First-principles data

At the LAK on r2SCAN geometries level, an O atom (bonded to 2 Ga and 1 Zn; 2.85 Å from the defect) at interstitial H (charge -1; as a hydroxyl; nearest metals Ga at 2.4 Å, Zn at 2.6 Å, Zn at 2.7 Å, Zn at 3.1 Å and Ga at 3.2 Å) in amorphous gallium zinc oxide with an atomic Ga:Zn ratio of 2:1 (remark: such values missed their lab check; a learned potential made the glass; metals trap two of the electrons; the sign means little, as η is near 1) shows a nuclear quadrupole coupling constant C_Q of ¹⁷O of 4.48 MHz.
At the r2SCAN+rVV10 level, Na-doped tetragonal (P42/nmc) Hf₀.₅Zr₀.₅O₂ with Na on 6.25% of cation sites and compensating vacancies on 4.69% of O sites (cell and ions relaxed to zero stress, single Hf₁₅Zr₁₅Na₂O₆₁ SQS cell) (remark: not checked against measurements; the tetragonal cell is distorted, and is tetragonal only on average) shows a calculated VBM–CBM gap (counting any defect levels) of 4.40 eV.
According to HSE06 on r2SCAN+rVV10 geometries, antipolar orthorhombic (Pbca) ZrO2 with Ca on 6.25% of the cation sites and compensating vacancies on 3.12% of the O sites (clamped to the polar phase's (001) plane at 0% biaxial strain, in its own lowest orientation, one quasi-random Zr30Ca2O62 cell) (remark: not checked against measurements; the polar phase is strongly distorted) has a total energy difference with respect to the Pca2_1 ferroelectric film of -2.2 meV per formula unit.
According to HSE06 + transition-state theory with a kT/h prefactor, Ge DB with Ge_2O backbonding near the GeO₂/Ge(001) interface (0.9 Å into the Ge from interface 1, total charge 0, reaction: Ge-F + H2O → Ge-OH + HF) (remark: one path at one site in one model; more than one step, with one saddle converged; not checked against measurements) has a decadic logarithm of the forward rate constant in 1/s, corrected for zero-point energy, at 125 °C of 3.4, a decadic logarithm of the forward rate constant in 1/s, corrected for zero-point energy, at 400 °C of 7.5, a log10 of the ZPE-corrected reverse rate constant in s⁻¹ at 125 °C of 4.2 and a log10 of the ZPE-corrected reverse rate constant in s⁻¹ at 400 °C of 8.0.
At the HISS level, an O vacancy with added F near the interface of Al2SiO5 on GaN(0001) (0.8 Å into the amorphous Al2SiO5 from interface 1, the Ga face, (0001), of GaN against Al2SiO5) (remark: one site in one model; a lower structure may be missing; not checked against measurements) shows a binding energy of F in the p-type limit (EF at the GaN VBM, free-atom reference, positive if bound) of 3.41 eV and an Eb vs. free F atom (EF = Ev + Eg/2 in GaN, > 0 if bound) of 5.43 eV.
At the PBEsol level, the tetragonal polymorph of ZrO₂ (P42/nmc) with 6.25% of its cation sites taken by Zn and 6.25% by W (cell and ions relaxed to zero stress, single Zr₂₈Zn₂W₂O₆₄ SQS cell) (remark: the same calculation in r2SCAN+rVV10 missed its lab check; the tetragonal cell is distorted, and is tetragonal only on average) shows a ⟨ε^S⟩, static relative permittivity of 61.0, a smallest eigenvalue of the static εr tensor at zero strain change of 21.0, an intermediate principal clamped static permittivity ε^S of 75.8 and an ε_max^S (static, largest principal value) of 86.1.
At the r2SCAN+rVV10 level, a surface Si atom (bonded to 3 Si, and to C of the adsorbate; 1.9 Å below the adsorbate-free surface's top heavy atom) beside reacted C2H4 (turned into C3H7 (with CH3 from the slab, on Si)) on CH₃/Si(111) (1 ML, atop) (θ = 0.87 nm⁻²) (remark: other products may be lower) shows a d(Si–Si) of 2.36 Å and a d(Si–C_ads) of 1.92 Å.
At the HSE06 level, Nb_Mg in rock-salt MgO (charge 0, spin 3/2, about Oh symmetry, nucleus: Nb with 6 O at 2.21 Å, part of the defect and with the most spin) (remark: not checked against measurements) shows an eQV_zz/h of the ⁹³Nb nucleus of 0.00 MHz.
At the r2SCAN level, Cᵢ in diamond (C) (charge -1, D2 but nearly D2d symmetry, local vibrational mode: the 2nd highest of 2) shows a harmonic isotopic shift Δν relative to ¹²C on ¹³C labeling of the defect's C atom of -35.9 cm-1.
According to DD-r2SCAN, N on O's site in HfO2 [Pca21] (on the O site with 4 Hf neighbours at a mean 2.18 Å, net spin 0 μB at charge +5 and 1 μB at charge +4, in a metastable form at charge +5) (remark: it has rearranged away from the named sites; a lower electronic state was found; one charge is never the lowest (negative U); an unsure charge correction; a lower structure may be missing; such values missed their lab check) has a vertical emission energy for radiative electron capture at charge state +5 of 4.96 eV and a vertical photoionisation energy for hole release from charge state +5 of 1.92 eV.
At the PBEsol level, Cr at the Σ5 (210)[001] symmetric tilt grain boundary in bcc Mo (one solute atom per 0.89 nm²) (remark: the same calculation in r2SCAN missed its lab check) shows a lowest segregation energy, referenced to a substitutional site in bulk Mo (negative values favour segregation) of -0.50 eV.
At the HSE06 ΔSCF on r2SCAN+rVV10 geometries level, a C atom (in C5H16NSi, which has no bond to the surface; bonded to 3 H and N; one of 2 alike) of reacted SiMe3(NMe2) (turned into C5H16NSi (with H from the slab, with no bond to the surface)) on GaN(0001), with OH on three in four of the top Ga atoms and H2O on the rest (coverage 0.95 per nm²) (remark: its lab check passed, but had no case like this; the slab has an unscreened polarization field; the surface is metastable, as it has a lower form; the slab's own field lowers the top's lines by roughly 0.2 eV against the substrate's; other products may be lower) shows a C 1s BE (vs. E_vac of the adsorbate-free surface, one-point calibration to experiment) of 291.73 eV.
At the HSE06 ΔSCF on r2SCAN+rVV10 geometries level, an F atom (in CF2; bonded to C; one of 2 alike) of reacted CF4 (split into CF2 (on N) and 2 × F (on Si)) on clean β-Si₃N₄(0001) surface (θ = 0.67 nm⁻²) (remark: its lab check passed, but had no case like this; the surface is metastable, as it has a lower form; other products may be lower) shows a F 1s BE (vs. E_vac of the adsorbate-free surface, one-point calibration to experiment) of 693.60 eV.
According to DD-RSH-CAM, Pdᵢ in cubic BN has a shortest Pd–N bond length, q = +3 of 1.89 Å, a shortest Pd–B bond length, q = +2 of 1.89 Å, a shortest Pd–B bond length, q = 0 of 1.87 Å and a shortest Pd–B bond length, q = -2 of 1.74 Å.
At the PBEsol ΔSCF on r2SCAN geometries level, La on Zr's site next to interstitial H in HfZrO4 [Pc] (polar orthorhombic phase, Hf and Zr in alternate (001) planes, charge -2, atom: O with 2 Hf at 2.05 to 2.28 Å, 1 Zr at 2.17 Å, 1 La at 2.32 Å and 2 O at 2.37 to 2.38 Å, 2.3 Å from the defect) (remark: such values missed their lab check) shows an O 1s XPS chemical shift vs. the equivalent site in the defect-free crystal of -0.32 eV and an O 1s XPS chemical shift vs. the mean of all oxygen sites in the defect-free crystal of -0.54 eV.
According to HSE06, the Be_Ga–Ge_Ga complex in β-Ga₂O₃ (charge +1, spin 1/2, on the Ga site with 4 O at a mean 1.84 Å and the Ga site with 4 O at a mean 1.84 Å, about C1 symmetry, nucleus: Ga with 6 O at 1.91 to 2.12 Å, 2.12 Å from the atom with the most spin) (remark: the isotropic part lacks core polarization) has an isotropic hyperfine parameter a(⁶⁹Ga) of -43.4 MHz and an anisotropic part (A∥ − a_iso)/2 of the ⁶⁹Ga hyperfine interaction of -0.72 MHz.
At the RPBE//rev-vdW-DF2 level, the surface reaction Si₃H₈* → SiH₃SiH₂SiH₂* + H* on silicon-terminated tetragonal MoSi₂(112) precovered with 1.8 C₆H₆/nm² (periodic surface cell of 1.65 square nanometres) (remark: the reactant is unbound in this method, so this means little) shows an ETS − EIS, with the adsorbed reactant as initial state of 0.69 eV.
According to r2SCAN, a Ga atom (neighbours O at 1.85, 1.87, 1.91, 1.97 and 2.10 Å; nearest metal Zn at 2.71 Å; 2.73 Å from the defect) at interstitial H (charge +1; as a hydroxyl; nearest metals Zn at 2.4 Å, Ga at 2.7 Å, Zn at 2.8 Å, Ga at 2.8 Å and Zn at 2.9 Å) in amorphous InGaZnO₄ with a low mass density of 5.53 g cm⁻³ (remark: not checked against measurements; a learned potential made the glass; without the cell's charged background, about 0.2 eV higher per unit of positive charge; with the core hole its sign may differ) has an initial-state contribution to the Ga 1s binding energy shift from the average over Ga atoms in the defect-free film of 0.22 eV and a defect-induced initial-state shift in the Ga 1s binding energy of the same atom of 0.57 eV.
According to HSE06 (partly with r2SCAN force constants) + T-matrix and Boltzmann transport, Ni_Si in 4H-SiC [P6₃mc, No. 186] (4H phase, 1×10²⁰ defects/cm³ on Si h sites, -2 charge state, spin moment 2 μB each, excluding scattering by free carriers) (remark: the same calculation in r2SCAN missed its lab check on dopants that give free carriers; the defect's scattering is probably a little low; leaves out scattering by the defect's spin or reorientation; from a small supercell, whose images affect the defect strongly) has an average rate of phonon scattering by defects at 2 THz from bond-stiffness changes alone of 0.60 ns⁻¹, an average rate of phonon scattering by defects at 3 THz from bond-stiffness changes alone of 3.6 ns⁻¹, an average rate of phonon scattering by defects at 4 THz from bond-stiffness changes alone of 16 ns⁻¹, an average rate of phonon scattering by defects at 6 THz from bond-stiffness changes alone of 190 ns⁻¹, an average rate of phonon scattering by defects at 8 THz from bond-stiffness changes alone of 150 ns⁻¹ and an average rate of phonon scattering by defects at 12 THz from bond-stiffness changes alone of 86 ns⁻¹.
At the rev-vdW-DF2//r2SCAN+rVV10 level, the etch step I(g) → I (on its neighbour Ge), with the surface's Ge-Ge parted (the first reaction of I• near the Ge-Ge back bond of (*Ge)GeI3; once the site has reacted with 2 HI) on Ge(111) covered by 1 ML H (one per top Ge atom) (in-plane supercell area: 1.25 nm2) (remark: not checked against measurements; its electronic state is in doubt; without the halogen atom's spin-orbit coupling) shows a product energy with respect to the separated reactants of -1.55 eV.
According to r2SCAN, interstitial H near the interface of Hf₀.₅Zr₀.₅O₂/SiO₂ on Si(001) (at 2.3 Å from interface 2 into a-Hf₀.₅Zr₀.₅O₂ (first SiO₂/a-Hf₀.₅Zr₀.₅O₂ interface), q = +1: bonded to 1 O, q = -1: bonded to 2 Hf) (remark: one site in one model; the glass itself may hold the carrier; includes a wider rearrangement of the stack; not converged with the cell's size; the same calculation in HSE06 missed its lab check) has an E(+1/-1) − EV, with EV of Si of 0.58 eV.
At the RPBE//rev-vdW-DF2 level, the reaction Al(CH3)3* → Al(CH3)2* + CH3* on Al-terminated γ-TiAl(110) precovered with 6.6 I per nm² (1.37 nm² cell) (remark: the surface itself rearranges; the saddle has no imaginary mode on a rigid slab; the layer rearranges into a higher form than its reference, and a lower one may exist; may include a further rebuilding of the surface; getting through the layer probably has a higher barrier; the reactant is unbound in this method, so this means little) shows an ETS − EIS, with the adsorbed reactant as initial state of 3.06 eV.
According to RPBE//rev-vdW-DF2, SiClN(C(CH₃)(NCH₃))(CH₃)* → SiN(C(CH₃)(NCH₃))(CH₃)* + Cl* over NiSi(010), Ni/Si termination, axes b < a < c has an ETS − EIS, with the adsorbed reactant as initial state of 0.24 eV.
At the LC-ωPBE-D3(BJ)/SMD//B3LYP-D4 level, the aqueous cleavage of the Si-H bond of SiH-H on an edge of a ten-atom cage cut from silicon and capped with H, as on a (100) face (a cluster model of silicon) by F⁻ with NH4⁺ (reactants plus 3 explicit H2O, preformed etchant complex conc. 1 M, direct non-adduct route) (remark: this method missed its lab check; the change with temperature is unreliable; a lower path may exist) shows a log10 of the pseudo-first-order Eyring rate constant per bond in s⁻¹ at 80 °C and 1 mol/L preassociated etchant of -3.3.